Calculated properties

- Cs2Au2TiTe4 (C222): r2SCAN+rVV10 average partial charge on cesium by Bader partitioning 0.77 e, average partial charge on gold by Bader partitioning -0.36 e, average partial charge on titanium by Bader partitioning 1.48 e, average partial charge on tellurium by Bader partitioning -0.57 e
- Bi3Te2Se (P-3m1): r2SCAN+rVV10 interband imaginary permittivity ε″ at 3 eV 26, interband imaginary permittivity ε″ at 5 eV 2.5
- Cu5Zn4Al (P4/mmm): DFT (r2SCAN) interband imaginary permittivity ε″ at 3 eV 14, interband imaginary permittivity ε″ at 5 eV 5.4
- ZnIn3Ga3Ge2 (P-62m): DFT (r2SCAN) bare conduction-electron plasma energy Ep 6.79 eV, unscreened plasma energy (minimum over polarisation directions) 6.67 eV, energy of the lowest plasmon mode 13.02 eV, LSPR quality factor −ε′/ε″ (λ = 633 nm) 1.1, αs (opaque sample) 17 %, fraction of daylight transmitted by a 10-nm-thick film 8 %